Calculated properties

Crystal & Space group & System & Functional & Result \\
\hline
Ca-Pd-In compound CaPdIn4 & Cmcm, orthorhombic & - & r2SCAN & ρ 7.10 g/cm^3; ΔE vs. competing phases 11 meV per atom; E_coh per atom 3.16 eV/atom; density of states at the Fermi level 0.32 per eV per atom \\
copper niobium oxide Cu3Nb2O8 & P-1, triclinic & - & r2SCAN & ρ 5.60 g/cm^3; ΔE vs. competing phases 29 meV per atom; E_coh per atom 5.50 eV/atom \\
Al8Zn16Cu8TeS31 & Cm, monoclinic & - & B3LYP & E_f -1.0 eV/atom \\
CoCd4Zn3Sn8Sb16 & I-4 & - & r2SCAN+rVV10 & E_f 0.0 eV/atom \\
BaGd2NiO5 & Immm & - & r2SCAN+U+rVV10 & shear modulus of elasticity 73 GPa; modulus of elasticity 187 GPa \\
BaSr2PbF8 & R-3m & - & HSE06 & calculated VBM–CBM gap 6.3 eV \\
Heusler SnNi2Mg (331) surface & - & NSP calculation & r2SCAN & γ_surf 1.3 J/m^2 \\
MgHg4Te5 & I-4m2 & interstitial Li & r2SCAN+rVV10 & relaxation volume of one Li interstitial 20.1 Å³; net cell magnetic moment change ΔM for one added Li atom 0.00 μ_B \\